Within HSE06+D3(BJ), an isolated sheet of OsKOCl₄ (space group C2/m) (2 layers) is found to have a calculated band gap of 0.00 eV.
Within r²SCAN+D4+SOC, a (11-20)-oriented surface of LaOH (space group R-3m) (4.0 Å film) is found to have an ionization energy of 4.72 eV.
The (110) surface of CoNi5 (space group P4/mmm) (3.5 Å film) was studied in PBEsol, where its work function equals 5.10 eV.
Within HSE06, neutral antisite magnesium on the indium sublattice (next to 4 In and 8 Mg) in Ga₂In₃Mg₄ (space group C2/m) (36-atom cell) is found to have a density of states within about 0.4 eV of the Fermi level of 0.331 states/eV per atom.
A neutral Ge vacancy (4-fold site) in Ba2Cu4SnGe3 (space group P-4m2) (30-atom cell, from the pure elements) was studied in BEEF-vdW (remark: doubtful: it includes the strain energy of another functional's geometry), where its defect formation energy equals 0.69 eV.
Within HSE06, the (100) surface of Ga7Al3 (space group C2/m) (22.2 Å film) (remark: doubtful: it includes the strain energy of another functional's geometry) is found to have a surface energy of 0.74 J/m2.
Co4PtNi8 (space group C2/m) was studied in PBEsol, where its net moment equals 0.94 μB/atom.
Within MS1, Cd₃MgS₃Se (space group Cm) (remark: doubtful: it includes the strain energy of another functional's geometry) is found to have an energy of formation of -0.85 eV/atom.
Within r²SCAN, Sn₈NiMn₃ (space group P422) (remark: not the ground state) is found to have a density of 7.815 g/cm³, a mean distance to the nearest neighbour of 2.789 Å, a lattice constant a of 6.614 Å, a lattice constant c of 5.698 Å, a mean distance from Ni to its 10 nearest neighbours of 2.786 Å and a mean distance from Mn to its 10 nearest neighbours of 2.871 Å.
Within HISS, a (001) film of HfTi2Sb (about 8 Å thick (on the ordered crystal's own axes)) is found to have a calculated band gap of 0.00 eV.
scheelite-type BaWO4 (space group I41/a) was studied in TASK, where its calculated widest gap near the Fermi level equals 5.904 eV and its calculated gap between filled and empty levels equals 5.904 eV.
VCs₂OF₅ (space group I4mm) was studied in PET-OMAD-S (machine-learned potential), where its volume equals 19.7 Å³/atom.
An isolated sheet of ZrTl₂Br₆ (space group R-3) (1 layer) was studied in HSE06, where its electron affinity equals 3.69 eV.
A neutral C vacancy (next to 1 Nb and 5 Ta) in TiTa3NbC5 (space group Cm) (30-atom cell) was studied in HSE06, where its density of states within about 0.4 eV of the Fermi level equals 0.245 states/eV per atom.
Within PBEsol, PbCa₄O₅ (space group I4) is found to have a volume of 14.4 Å³/atom.
A (10-10)-oriented surface of Ba₃Se₂Po (space group P-3m1) (12.3 Å film) was studied in HSE06, where its surface energy equals 0.77 J/m2.
Ta₂CN (space group Cmc2₁) was studied in r²SCAN-L, where its density of states within about 0.4 eV of the Fermi level equals 0.526 states/eV per atom.
Neutral interstitial hydrogen in MnCs₃H₅ (space group I4/mcm) (36-atom cell, from the pure elements) was studied in mBEEF (remark: doubtful: it includes the strain energy of another functional's geometry), where its defect formation energy equals 0.29 eV.
ordered Mg₀.₅Hg₀.₅Se (space group P2₁/m) was studied in HSE06, where its calculated widest gap near the Fermi level equals 1.348 eV and its calculated gap between filled and empty levels equals 1.348 eV.
Within r²SCAN+D3(BJ)-ATM, a (110)-oriented surface of half-Heusler RhTiSb (space group F-43m) (8.6 Å film) is found to have a calculated smallest direct gap of 0.282 eV.
Within r²SCAN, arsenic on the nitrogen site (next to 5 Ta) in MoTa₅N₆ (space group P31m) (1 in 18) is found to have a lattice constant a of 5.266 Å, a lattice constant c of 5.849 Å, a mean distance from the doped site to its 5 nearest neighbours of 2.392 Å and a change in volume per atom of 3.854 %.
Within HSE06, a (100)-oriented surface of Ag₂AuSiSe₄ (space group I-42m) (14.4 Å film) is found to have a calculated band gap of 0.00 eV.
Within HSE06, Cd4Zn2S3Te3 (space group Cm) is found to have an energy of formation of -0.62 eV/atom.
Within MACE-MPA-0 (machine-learned potential), Bi₃SbTe₆ (space group P2₁/m) is found to have an energy of formation of -0.20 eV/atom.